Computed values

PBEsol (partly with r2SCAN force constants) + T-matrix and Boltzmann transport run on 4H-SiC (P63mc), substitutional Ru on the Si site (Ru_Si), 4H polytype, hexagonal Si site, neutral charge state, defect concentration 1 × 10²⁰ cm⁻³, orientationally averaged (remark: the same calculation in r2SCAN missed its lab check; from a small supercell, whose images affect the defect strongly) finished: κL (300 K, boundary MFP 20 nm) = 25.1 W/m·K, κL (300 K, boundary MFP 100 nm) = 53.3 W/m·K, κL (300 K, boundary MFP 1000 nm) = 87.0 W/m·K